Computed values

Cu₂DySi₂ [No. 139] was studied in r²SCAN (remark: 4f moments left out), where its net magnetization equals 0.00 μB per atom. ordered In₀.₂₅Al₀.₇₅N [No. 31] was studied in HSEsol, where its net magnetization equals 0.00 μB per atom.